low-density amorphous structure of InGaZnO₄ at 4.75 grams per cubic centimetre, Zn atom (with a share of the trapped electrons; neighbours O at 1.83 and 1.87 Å; nearest metal In at 2.59 Å; 2.25 Å from the defect) at an O vacancy (charge 0; the missing O was bonded to 2 In and 1 Zn; nearest metals In at 1.8 Å, Zn at 2.2 Å, In at 2.5 Å, Ga at 3.3 Å and In at 3.6 Å) by r2SCAN ΔSCF (remark: not checked against measurements; a learned potential made the glass; includes a lasting rearrangement of the glass) => Zn 2p binding energy relative to the average for zinc in the defect-free film -0.07 eV
amorphous In-Ga-Zn oxide (In:Ga:Zn = 1:3:2), Zn atom (bonded to 4 O; to 5 O without the defect; 2.53 Å from the defect) at an O vacancy (charge +2; the missing O was bonded to 2 In, 1 Ga and 1 Zn; nearest metals Ga at 2.1 Å, In at 2.3 Å, Zn at 2.5 Å, In at 2.7 Å and Ga at 3.6 Å) by r2SCAN (remark: not checked against measurements; a learned potential made the glass; includes a lasting rearrangement of the glass; without the cell's charged background, about 0.2 eV higher per unit of positive charge; with the core hole its sign may differ) => Zn 1s binding energy shift in the initial-state approximation, relative to the Zn mean in the pristine film 0.26 eV, initial-state Zn 1s core-level shift (CLS) from the same atom's binding energy in the pristine structure 0.29 eV
zinc-blende InP (F-43m), vacancy of P, charge +1 by r2SCAN (remark: such values missed their lab check, which had only other elements; one k-point can split like atoms by about 0.3 eV) => average initial-state P 2p core-level shift (CLS, binding-energy scale) from pristine bulk for 4 atoms in the shell 4.2 Å from the defect center, higher in value of the shell's 2 environments 0.41 eV
the reaction 11 Al3Ti(s) + Ti(CH3CH(CH3)O)4(g) → 4/3 Al2O3(s) + 12 TiC(s) + 91/3 Al(s) + 14 H2(g) by optB88-vdW//rev-vdW-DF2 (remark: this method missed its lab check, putting depositions too far uphill) => electronic contribution to the reaction energy -9.65 eV, Gibbs free energy of reaction at 200 °C and 1 bar partial pressure of each gas -20.14 eV, Gibbs free energy of reaction at 300 °C and 1 bar partial pressure of each gas -21.63 eV, Gibbs free energy of reaction at 400 °C and 1 bar partial pressure of each gas -23.14 eV
NF₃ adsorbed on the clean, buckled-dimer Si(100)-p(2×2) surface, coverage 0.85 per nm², reacted: split into N (on Si) and 3 × F (on Si), 3 F-N bonds opened by RPBE-D3//r2SCAN+rVV10 (remark: the same calculation in r2SCAN+rVV10 missed its lab check; other products may be lower) => reactive chemisorption energy, gas-phase reference (negative = exothermic) -11.88 eV
reaction Mo(EtCp)2* + O* → Mo(cyclo[C(CH2CH2)CHCHCHCH])(EtCp)* + OH* on Mo(110) by optB88-vdW//rev-vdW-DF2 (remark: this method puts whole depositions too far uphill) => Δ_rE for separately adsorbed species 0.87 eV
Y-doped tetragonal (P42/nmc) HfO₂ with Y on 6.25% of cation sites and compensating vacancies on 1.56% of O sites, clamped to the polar phase's (001) plane at +1% biaxial strain, in its own lowest orientation, one quasi-random Hf30Y2O63 cell by LDA (remark: the same calculation in r2SCAN+rVV10 missed its lab check; the tetragonal cell is distorted, and is tetragonal only on average) => average clamped static dielectric constant 32.1, static permittivity normal to the film at fixed strain, with its fourfold axis in the film's plane 33.9, smallest principal component of the clamped static dielectric tensor 17.9, median principal value of the static relative permittivity tensor, constant strain 28.6, highest principal static relative permittivity at constant strain 49.6
isolated neutral Nb–Ir atom pair, lowest electronic state found, head-on collision, by centre-of-mass energy by scalar-relativistic ωB97M-V (remark: not checked against measurements) => r_min(E = 300 eV) 0.948 Å, r_min(E = 1000 eV) 0.719 Å, r_min(E = 3000 eV) 0.527 Å
monoclinic zirconia, substitutional cobalt on the zirconium site (Co_Zr), net spin 4 μB at charge -1 and 3 μB at charge -2 by HSE06 (remark: the host also self-traps holes; such energies were too low in their lab check) => classical (Franck-Condon) emission energy for radiative hole capture at charge -2 1.12 eV, vertical valence-band-to-defect transition energy, initial charge -1 3.09 eV
SiGe (F-43m) with Al on 0.926% of the Si sites (2.2×10²⁰ cm⁻³), ordered alloy, periodic array of neutral dopants, at the undoped r2SCAN lattice, no spin-orbit coupling by r2SCAN (remark: not checked against measurements) => Fermi velocity relative to that of the undoped band, corrected for supercell zone folding 0.99, Bloch character of the unfolded band at the Fermi energy 94 %, projection of the band onto Al atoms at the Fermi surface 1.0 %, contribution of the replaced host atom to the band at the Fermi surface before doping 0.4 %
ferroelectric LiNbO3 (R3c), Cu on Li's site by HSE06 => nearest-neighbour Cu–O distance, charge state +4 1.86 Å, displacement of Cu from the lattice site in charge state +4 0.28 Å, nearest-neighbour Cu–O distance, charge state +3 1.86 Å, displacement of Cu from the lattice site in charge state +3 0.27 Å, nearest-neighbour Cu–O distance, charge state +2 1.98 Å, displacement of Cu from the lattice site in charge state +2 0.22 Å
cubic Ir (iridium) (#225), Se on Ir's site at the coherent twin boundary on (111) by r2SCAN (remark: this method missed its lab check; a lower structure may be missing) => Δγ per 1% of sites (dilute random solution estimate) -13.4 mJ/m²
gaseous ZnCl2(OH2)⁻, doublet, in loosely held pieces, anion of: aquadichlorozinc by ωB97X-D3(BJ) => zero-point vibrational energy (ZPVE) 0.710 eV, min. harmonic vib. freq. 21 cm-1, harmonic wavenumber of the highest-frequency mode 3809 cm-1
isolated neutral Li–Bi atom pair, lowest electronic state found, head-on collision, by centre-of-mass energy by scalar-relativistic Hartree-Fock (remark: not checked against measurements; lacks spin-orbit coupling, which matters here) => r_min(E = 1 eV) 2.062 Å, r_min(E = 3 eV) 1.809 Å, r_min(E = 10 eV) 1.446 Å, r_min(E = 30 eV) 1.109 Å, r_min(E = 100 eV) 0.813 Å
the gas-phase dissociative ionization e⁻ + IrCp(CO)(py) → IrCp(CO) + pyridine⁺ + 2 e⁻, py: pyridine by B2GP-PLYP-D3(BJ)//ωB97X-D3(BJ) (remark: not checked against measurements; a ground state's spin is unsure) => thermochemical threshold at 0 K 11.26 eV
2H-molybdenum disulfide (#194), substitutional lithium on the molybdenum site (Li_Mo), in the growth that favours it most, with chemical potentials relative to the elements of -2.27 eV for Li and -2.97 eV for Mo by r2SCAN+rVV10 with HSE06 band edges (remark: a lower state may be missing; not checked against measurements) => formation energy (charge -2, Fermi level at VBM) 5.11 eV